First-principles data

A neutral Ga vacancy (next to 4 N) in Ga3AlN3As [P3m1] (32-atom cell, from the pure elements) was studied in LDA (remark: doubtful: it includes the strain energy of another functional's geometry), where its defect formation energy equals 1.8 eV.